DFT results

Task: estimate the PBEsol result for BaAl2ZrO6 (space group R32) (at 3 GPa).
Answer: change in volume -1.652 %

Task: estimate the PBEsol result for GeYSbS4 (space group I-4m2) (at 2 GPa).
Answer: change in volume -2.731 %

Task: estimate the PBE result for TaCrC2 (space group P-6m2) (at 20 GPa).
Answer: change in volume -6.820 %

Task: estimate the PBE result for TaNb2V2N5 (space group R3m) (at 4 GPa).
Answer: change in volume -1.265 %